We ran SevenNet-l3i5+D3(BJ) (machine-learned potential) on AlSc6N7 (C2/m) (remark: without LO-TO splitting) and found that its maximum zone-center phonon frequency (no LO-TO splitting) is 683 cm⁻¹.
When HgN2 (C2/m) is calculated with SOGGA (remark: doubtful; without LO-TO splitting), the maximum zone-center phonon frequency (no LO-TO splitting) is 2415 cm⁻¹.
When Ru2LaSb2 (I4/mmm) is calculated with PBEsol (remark: without LO-TO splitting), the maximum zone-center phonon frequency (no LO-TO splitting) is 253 cm⁻¹.
We ran PBEsol on HgPb2F6 (Immm) (remark: without LO-TO splitting) and found that its maximum zone-center phonon frequency (no LO-TO splitting) is 334 cm⁻¹.
We ran PBEsol on PdYAs (Pnma) (remark: without LO-TO splitting) and found that its maximum zone-center phonon frequency (no LO-TO splitting) is 225 cm⁻¹.
We ran PBEsol on Al5Rh6Hf (Cmmm) (remark: without LO-TO splitting) and found that its maximum zone-center phonon frequency (no LO-TO splitting) is 370 cm⁻¹.
When Zr2AlSi2 (Immm) is calculated with PET-OMAD-S (machine-learned potential) (remark: without LO-TO splitting), the maximum zone-center phonon frequency (no LO-TO splitting) is 439 cm⁻¹.
We ran PET-MAD-S 1.6 (machine-learned potential) on Ag2SnS2Se (Cmc21) (remark: without LO-TO splitting) and found that its maximum zone-center phonon frequency (no LO-TO splitting) is 347 cm⁻¹.
When Na2KP (Fm-3m) is calculated with PET-OMat-S (machine-learned potential) (remark: without LO-TO splitting), the maximum zone-center phonon frequency (no LO-TO splitting) is 161 cm⁻¹.
When Pd2IrMg6 (P-3m1) is calculated with SevenNet-l3i5 (machine-learned potential) (remark: without LO-TO splitting), the maximum zone-center phonon frequency (no LO-TO splitting) is 305 cm⁻¹.
We ran MACE-MPA-0 (machine-learned potential) on Pt5Rh6Ta (Cmmm) (remark: without LO-TO splitting) and found that its maximum zone-center phonon frequency (no LO-TO splitting) is 196 cm⁻¹.
When ordered HfS1.5Se0.5 (P2_1/m) is calculated with rVV10 (remark: without LO-TO splitting), the maximum zone-center phonon frequency (no LO-TO splitting) is 312 cm⁻¹.